1. amorphous multicomponent oxide with In, Ga and Zn cations in a mole ratio of 2:1:1, O atom (neighbours Ga at 1.96 Å (which has 5 O), Zn at 1.98 Å (4 O), Zn at 2.13 Å (5 O), In at 2.14 Å (6 O); 2.62 Å from the defect) at interstitial H (charge -1; as H on metal; nearest metals Ga at 1.6 Å, In at 2.6 Å, Ga at 2.7 Å, Zn at 2.7 Å and Ga at 2.8 Å): HSE06 ΔSCF on r2SCAN geometries (remark: not checked against measurements; a learned potential made the glass; usually not the lowest form at this charge; without the cell's charged background, about 0.2 eV higher per unit of positive charge) O 1s binding energy relative to the average for oxygen in the defect-free film -0.51 eV
2. Sc_Ir in the first atomic plane of stepped Ir(211): RPBE on rescaled rev-vdW-DF2 geometries (remark: the same calculation in rev-vdW-DF2 missed its lab check on pure metals; run without spin, though it may be magnetic) substitutional formation energy E_form (Sc supplied by solid scandium, Ir removed to solid iridium) -2.90 eV, E_seg (vs. equivalent site 4.6 Å deep, negative when this site is preferred) -1.12 eV
3. α-Al2O3 (#167), pair made of a Hf atom occupying an Al lattice site and a Hf atom occupying an Al lattice site, charge 0, spin 1, about Ci symmetry, nucleus: Al with 6 O at 1.77 to 2.03 Å, 3.32 Å from the atom with the most spin, mean of 2 alike: PBEsol on HSE06 geometries (remark: the ground state is unsure; the isotropic part lacks core polarization) isotropic component of the aluminum-27 hyperfine interaction 16.1 MHz, ²⁷Al anisotropic hyperfine constant b (A∥ = a + 2b) 0.92 MHz
4. product complex of the gas-phase ligand exchange Cu(acac)2 + AlI3 → Cu(acac)I + Al(acac)I2, doublet; acac: acetylacetonate: ωB97X-D3(BJ) entropy minus the summed entropies of the isolated reactants, all at 1 bar and 298 K -174.1 J/(mol K), length of the additional Cu-I bond between the two reactants 2.83 angstrom, Mayer bond order of the extra copper–iodine bond connecting the two reactant fragments 0.33, Hirshfeld fragment charge (first reactant) 0.29 e, integrated spin density on the atoms of reactant 1 0.87
5. gaseous SnF4(C2H4), name: (ethylene)tetrafluorotin: binary-encounter-Bethe (BEB) theory on G0W0 levels//ωB97X-D3(BJ) (remark: not checked against measurements) total ionisation cross section σ_ion for 200 eV electrons 10.9 Å², total ionisation cross section σ_ion for 500 eV electrons 6.96 Å², total ionisation cross section σ_ion for 1000 eV electrons 4.36 Å²
6. Ge dangling-bond centre with two Ge and one Si neighbours near the interface of SiO2 and relaxed Si0.25Ge0.75(001), 0.5 Å into the Si0.25Ge0.75 from interface 2, total charge 0, reaction: Ge• + HCl → Ge-Cl + H: LC-ωPBE (remark: one path at one site in one model; the released atom ends up bonded, not free; an end point may not be fully relaxed; the path dips below its start; the reactants have a lower arrangement; not checked against measurements) initial-state energy on the reaction path, measured from the bare neutral dangling bond and isolated HCl 0.76 eV
7. amorphous In-Zn oxide (In:Zn = 1:5), O atom (bonded to 2 In and 2 Zn; 3.03 Å from the defect) at interstitial H (charge -1; as a hydroxyl; nearest metals Zn at 2.3 Å, Zn at 2.3 Å, Zn at 2.5 Å, Zn at 2.5 Å and In at 2.6 Å): r2SCAN (remark: not checked against measurements; a learned potential made the glass; it may ionize in a larger cell; metals trap two of the electrons, and in HSE06 such forms are almost never as stable as charge +1; without the cell's charged background, about 0.2 eV higher per unit of positive charge; with the core hole its sign may differ) O 1s XPS binding energy shift (initial-state approximation) referenced to the mean of all O sites in the defect-free film 0.38 eV, initial-state oxygen 1s core-electron binding energy minus that of the same atom without the defect 0.13 eV
8. geminal-silanol-terminated α-quartz SiO2(0001) (9.7 OH nm⁻²), etch step (*O)2SiCl2 + HCl(g) + H2O(g) → (*O)SiCl3 + *OH + H2O(g) (HCl breaking the Si-O back bond, with H2O as the proton's relay), cell area 1.44 nm²: transition-state theory on RPBE//r2SCAN+rVV10 (remark: r2SCAN+rVV10 missed its lab check on barriers; a lower path may exist; a proton is already shared or passed in the adsorbed state) log10 of the elementary-step rate constant in s⁻¹ from the adsorbed state at T = 25 °C -35.9, log10 of the elementary-step rate constant in s⁻¹ from the adsorbed state at T = 250 °C -15.7
9. pristine molybdenum (110) substrate, surface Mo atom (bonded to 10 Mo, and to Hf of the adsorbate; level with the adsorbate-free surface's top heavy atom; one of 2 alike) beside intact adsorbed HfCp(NMe2)3, at a coverage of 0.89/nm²: r2SCAN on r2SCAN+rVV10 geometries (remark: partly dissociated, with a bond stretched by over 18%) initial-state Bader charge of Mo (no core hole) -0.21 e, q_Bader(Mo) with the core hole (hole charge included) -0.66 e
10. substrate-free HfO2 film with a thickness of 8 cation layers, cut parallel to the (011) plane of the polar Pca21 crystal, polar along c, each face carrying 3 NH in place of 3 O per 37 Å²: HSE06 on r2SCAN+rVV10 geometries (remark: not checked against measurements; it may have no barrier to the lower form; sensitive to the arrangement of H; only metastable) vacuum level difference between the polar faces (positive minus negative) -0.92 eV
11. perovskite SrHfO3 with 1 Zn for Hf and 1 O vacancy in 8 formula units, lowest arrangement found, stress-free, space group P1: DD-PBE0 on r2SCAN+rVV10 geometries (remark: not checked against measurements) calculated energy band gap 4.30 eV
12. bare CoSi2(111), ending in a Si-Co-Si trilayer, surface Si atom (bonded to 4 Co and 2 Si, and to Ru of the adsorbate; 1.5 Å below the adsorbate-free surface's top heavy atom) beside reacted RuO4 (split into O3Ru (on Co and Si) and O (on Co and Si)), coverage 0.91 per nm²: r2SCAN+rVV10 (remark: other products may be lower) shortest Si–Co bond length 2.22 angstrom, maximum Si–Co bond length 2.39 angstrom, lower end of the Si–Si bond-length range 2.57 angstrom, length of the longest silicon–silicon bond 2.62 angstrom, surface–adsorbate Si–Ru bond length 2.36 angstrom
13. 4H-SiC, pair made of a vanadium atom occupying a Si lattice site and a S atom occupying a C lattice site, 4H polytype, charge +1, spin 1, on the quasi-cubic site of C and the quasi-cubic site of Si, about C3v symmetry, nucleus: Si with 4 C at 1.84 to 1.90 Å, 3.16 Å from the atom with the most spin, mean of 6 alike: r2SCAN on HSE06 geometries (remark: the isotropic part lacks core polarization) isotropic HFCC of ²⁹Si -7.16 MHz, anisotropic part b of the silicon-29 hyperfine interaction (where A∥ = a + 2b) -0.55 MHz
14. Ru(0001), with a full layer of H in fcc hollows, N atom (in C12H31MoN4, which has no bond to the surface; bonded to 2 C and Mo) of reacted Mo(NtBu)2(NMe2)2 (turned into C12H31MoN4 (with H from the slab, with no bond to the surface)), coverage 0.63 per nm²: r2SCAN on r2SCAN+rVV10 geometries (remark: other products may be lower) initial-state Bader charge of N (no core hole) -1.19 e
15. TaC (#225), free-standing 0.89 nm thick (100) film, 4-layer slab: r2SCAN relaxed interlayer distance between layers 1 and 2 from the top 2.204 angstrom, relaxed interlayer distance between layers 2 and 3 from the top 2.207 angstrom, relaxed interlayer distance between layers 3 and 4 from the top 2.204 angstrom
16. amorphous multicomponent oxide with In, Ga and Zn cations in a mole ratio of 5:1:3, O atom (bonded to 1 In, 1 Ga and 2 Zn at 1.85 to 2.17 Å) (the lower in coupling of 2 such), pristine, quenched model 5: r2SCAN (remark: such values missed their lab check; a learned potential made the glass) ¹⁷O C_Q -2.71 MHz, asymmetry ηQ of the quadrupole coupling tensor 0.16
17. MFM capacitor at V = 0 (film: Pca21 ZrO2 (001), both electrodes: HfN (111) with N termination), 8 cation planes across the film, misfit taken up by straining the rock-salt HfN, abrupt single-domain approximation, P measured from cubic fluorite, planes indexed from the interface at the tail of P: r2SCAN+rVV10 (remark: not checked against measurements; an electrode reconstructed) mean net Bader charge on the cations of cation layer 1 2.64 e, mean net Bader charge on the cations of cation layer 2 2.68 e, mean net Bader charge on the cations of cation layer 3 2.68 e, mean net Bader charge on the cations of cation layer 4 2.68 e, mean net Bader charge on the cations of cation layer 5 2.68 e, mean net Bader charge on the cations of cation layer 6 2.68 e
18. V_O with added S near the a-SiO2/a-InGaZnO4 interface, 0.7 Å from interface 2 on the amorphous InGaZnO4 side: r2SCAN (remark: one site in one model; one charge is only metastable; the glass itself may hold the carrier; the same calculation in HSE06 missed its lab check) +2/+1 trap level above the valence band edge of amorphous InGaZnO4 1.57 eV
19. amorphous multicomponent oxide with In, Ga and Zn cations in a mole ratio of 10:1:1, Ga atom (bonded to 5 O; 3.88 Å from the defect) at interstitial H (charge +1; as a hydroxyl; nearest metals Zn at 2.5 Å, In at 2.7 Å, In at 2.8 Å, In at 2.8 Å and In at 3.4 Å): r2SCAN (remark: not checked against measurements; a learned potential made the glass; without the cell's charged background, about 0.2 eV higher per unit of positive charge; with the core hole its sign may differ) Ga 1s XPS binding energy shift (initial-state approximation) referenced to the mean of all Ga sites in the defect-free film 0.12 eV, initial-state gallium 1s core-electron binding energy minus that of the same atom without the defect -0.03 eV
20. CuBr (110) surface, reaction Cu* + NH3(g) → Cu(NH3)* at a top Cu atom (originally bonded to 3 Br), 1.78 nm² supercell: ωB97M-V//r2SCAN+rVV10 (remark: not checked against measurements; the whole slab distorted, so it may not be the real surface) ligand uptake energy (negative = exothermic) -0.87 eV
21. near-interface H interstitial in Si3N4/Si(001), d = 1.5 Å from interface 2 into the a-Si3N4, q = +1: bonded to 1 N, q = -1: bonded to 1 Si, Fermi level at the valence-band maximum of Si, relative to H2 molecules: HSE06 (remark: one site in one model; the H stays a proton, with its electrons on the stack's own atoms; not checked against measurements) defect formation energy E_f for q = 0 0.78 eV
22. lone Al adatom at a square-microfaceted A step on Pd(111): RPBE (remark: the same calculation in r2SCAN+rVV10 missed its lab check on metal adatoms; the adatom is metastable, as it's lower once it enters or rearranges the surface; the slab's magnetism may be an artefact) adsorption energy at the step foot, relative to the free atom (negative = bound) -5.171 eV
23. atomic N adsorbed on hydroxylated monoclinic ZrO2(-111), with 2.3 terminal OH, 2.3 bridging OH and 2.3 H2O per nm², coverage 0.75 per nm², reacted: NOH2 (with H2O from the surface, on Zr): ωB97M-V//r2SCAN+rVV10 (remark: not checked against measurements; other products may be lower) energy change on reactive adsorption of the gas-phase molecule (negative if exothermic) -1.83 eV
24. •N≡Si2Ga dangling bond with an added H, near the interface of Si3N4 on polar-face GaN, 1.3 Å into amorphous Si3N4 from interface 1 (Ga face, (0001), of GaN): r2SCAN (remark: one site in one model; shallow levels aren't counted; a lower structure may be missing; a form with H as a separate proton is probably lower) stable charge state across the GaN band gap 0.00 e